DFT results

With PBEsol, we obtain for rhombohedral potassium chromium disulfide in #166 (under biaxial strain of -1.2% in the (0001) plane) a magnetic moment per atom of 0.75 Bohr magnetons per atom.